When Al4TeSeS2Br4 (P1) is calculated with r2SCAN+D4, the ΔHf is -1.23 eV atom⁻¹. When LuInS2 (R3m) is calculated with HSE06 hybrid DFT, the calculated electronic band gap is 1.39 eV.